We ran HSE12 on a (11-20)-oriented MgZnS2 surface (space group P3m1, No. 156) (slab thickness = 5.8 Å) and found that its ionisation energy is 7.1 eV.
When Pt5PdTe12 (space group C2/m) is calculated with rev-vdW-DF2, the ΔEf is -0.3 eV per atom.
We ran mBEEF on Pd8AuZn2 (space group C2/m, No. 12) and found that its calculated band gap is 0.0 eV.
When a (100)-oriented Hg2SiS4 surface (space group I-42m, No. 121) (slab thickness = 8.7 Å) is calculated with HSE06, the calculated band gap is 2.9 eV.
When MgLaGa2Al (space group I-4m2, No. 119) is calculated with MACE-MPA-0 (machine-learned potential), the cell volume per atom is 22 Å3/atom.
We ran GGA-PBEsol on MoPd7Rh (space group Fmm2, No. 42) and found that its cell volume per atom is 14 Å3/atom.
When a (010)-oriented Mg2Zn2S3Te surface (space group Cm, No. 8) (slab thickness = 4.0 Å) is calculated with GGA-PBEsol, the ionisation energy is 6.2 eV.
When MgCdSe2 (space group Cm, No. 8) is calculated with r²SCAN, the cell volume per atom is 27 Å3/atom.